DFT results

r²SCAN run on intermetallic MnPd3Au2 [Cmmm, no. 65] finished: formation energy from the elements = -0.30 eV atom⁻¹
r²SCAN run on copper cobalt aluminum selenide CuCo4AlSe8 [F-43m, no. 216] finished: E_hull = 16 meV/atom, energy of cohesion = 3.78 eV atom⁻¹, ρ = 6.23 g/cm^3
r²SCAN run on HfTaAlC [P-6m2] finished: NN Ta–C separation = 2.20 Å, NN Hf–C separation = 2.24 Å, NN Ta–Al separation = 2.86 Å, NN Hf–Al separation = 2.97 Å
r²SCAN run on TlAl(SO4)2 [P-3m1, no. 164] finished: basal-plane hole effective mass = 2.6 m0, hole eff. mass (c direction) = 5.2 m0
r2SCAN+U run on BaMnB2O5 [P2_1/c, no. 14] finished: maximum sphere-projected spin moment = 4.13 μB, mean spin-splitting energy over the uppermost 1 eV of the occupied bands = 0.008 eV, average spin splitting in the lowest 1 eV of unoccupied states = 0.028 eV, energy by which the best altermagnetic configuration is favored over the best non-altermagnetic one = 0.0 meV per magnetic atom
r²SCAN run on Sc2MnCo5B2 [P4/mbm] (remark: metallic, and in good metals electrons carry most of the heat) finished: B/G = 1.49, longitudinal wave velocity = 6.93 km s⁻¹, shear sound velocity = 4.13 km s⁻¹, average sound velocity = 4.57 km s⁻¹, characteristic Debye temperature Θ = 607 K, minimum lattice thermal conductivity κ_min = 1.7 W/m·K
r²SCAN run on skutterudite CeRu4P12 finished: average net Bader charge per Ce atom = 1.70 e, average net Bader charge per Ru atom = 0.06 e, average net Bader charge per P atom = -0.16 e
r²SCAN run on intermetallic LaMg2Ni [Cmcm, no. 63] finished: mean La Bader volume = 27.1 Å^3, mean Mg Bader volume = 12.1 Å^3, mean Ni Bader volume = 37.1 Å^3
r²SCAN run on Y2FeRh2Ir2B4 [Fmmm, no. 69] finished: mean imaginary part of the interband dielectric function from 800 to 2500 nm = 26
r2SCAN with spin–orbit coupling run on strontium indium arsenide Sr3InAs3 [Pnma, no. 62] finished: valence-band spin splitting = 0.00 meV, linear spin-splitting coefficient for holes = 0.00 eV Å, conduction band spin-splitting energy = 0.00 meV, spin-splitting coefficient α for conduction electrons = 0.00 eV Å
r2SCAN+rVV10 run on SrBi2Cu2O4Te2 [I4/mmm] (remark: metallic, and in good metals electrons carry most of the heat) finished: B/G = 1.78, longitudinal wave velocity = 3.24 km s⁻¹, shear sound velocity = 1.84 km s⁻¹, average sound velocity = 2.04 km s⁻¹, characteristic Debye temperature Θ = 226 K, minimum lattice thermal conductivity κ_min = 0.53 W/m·K
r²SCAN run on MnFe [P4/nmm] finished: Mn 3d PDOS per atom integrated over occupied states = 5.7, centroid of the occupied Mn 3d PDOS (E_F = 0) = -2.50 eV, Fe 3d PDOS per atom integrated over occupied states = 6.7, centroid of the occupied Fe 3d PDOS (E_F = 0) = -2.72 eV
r²SCAN run on intermetallic Zr2Ta3Ir [P6_3/mmc, no. 194] finished: mean Zr Bader volume = 15.5 Å^3, mean Ta Bader volume = 19.7 Å^3, mean Ir Bader volume = 25.9 Å^3
r²SCAN run on intermetallic FePd3 [P6_3/mmc, no. 194] finished: imaginary part of the interband dielectric function at 3 eV = 14, imaginary part of the interband dielectric function at 5 eV = 5.6
r²SCAN run on Pd4AuAl [C2/m] finished: resistivity × MFP, worst axis = 14.6 ×10⁻¹⁶ Ω m²
r²SCAN run on AgSbS2 [Pnma, no. 62] finished: incompressibility = 38 GPa
r²SCAN run on yttrium gold aluminum silicide Y2Au3Al4Si2 [Cmmm, no. 65] finished: resistivity × MFP, worst axis = 35.6 ×10⁻¹⁶ Ω m²
r²SCAN run on zirconium titanium nitride ZrTi3N4 [Cmmm, no. 65] (remark: metallic, and in good metals electrons carry most of the heat) finished: electronic thermal conductivity κ_e at 300 K estimated using the Wiedemann-Franz law = 35 W/m·K, B/G = 1.55, longitudinal wave velocity = 9.40 km s⁻¹, shear sound velocity = 5.53 km s⁻¹, average sound velocity = 6.13 km s⁻¹, characteristic Debye temperature Θ = 843 K, minimum lattice thermal conductivity κ_min = 2.4 W/m·K
r²SCAN run on barium lanthanum platinum oxide Ba3LaPt2O9 [C2/c, no. 15] finished: Fermi-level density of states = 0.40 per eV per atom
r²SCAN run on intermetallic LaMg2AuIn [I4mm, no. 107] finished: Fermi-level DOS including spin-orbit effects = 0.77 per eV per atom
r²SCAN run on sodium copper titanium selenide NaCuTiSe3 [P2_1/m, no. 11] finished: average net Bader charge per Na atom = 0.87 e, average net Bader charge per Cu atom = 0.32 e, average net Bader charge per Ti atom = 1.73 e, average net Bader charge per Se atom = -0.97 e
r²SCAN run on intermetallic Li3AuGa2 [I4_1/amd, no. 141] finished: reflectance at a wavelength of 450 nm = 33 %, reflectance at a wavelength of 550 nm = 69 %, reflectance at a wavelength of 633 nm = 74 %, reflectance at a wavelength of 650 nm = 75 %
r2SCAN+rVV10 run on Fr3H2Cl [P-3m1] finished: E_hull = 22 meV/atom, ρ = 5.35 g/cm^3, DFT+SOC formation energy = -0.888 eV atom⁻¹
r²SCAN run on barium chromium protactinium sulfide Ba2CrPaS6 [P2_1/c, no. 14] finished: mean Ba Bader volume = 26.6 Å^3, mean Cr Bader volume = 9.7 Å^3, mean Pa Bader volume = 18.1 Å^3, mean S Bader volume = 27.5 Å^3